At the r2SCAN+rVV10 level, SiMe4 adsorbed on bare GaN(10-10) (coverage 1.01 per nm², intact) shows a shortest nonbonded distance from adsorbate C to surface Ga of 2.79 Å and a largest change in C-H bond length on adsorption of 0.011 Å.